We ran DFT-HSE06 on a nanosheet of GeSbTe3 in R3m (2-layer) (remark: doubtful) and found that its E_vac − E_F is 5.02 eV. When ordered Cs0.5Rb0.5CO in Cmcm is calculated with DFT-r2SCAN, the E_form is -0.96 eV atom⁻¹.